Formula & Functional & Bulk modulus K [GPa] \\
\hline
CuAl2-type dimanganese boride & r²SCAN & 219 \\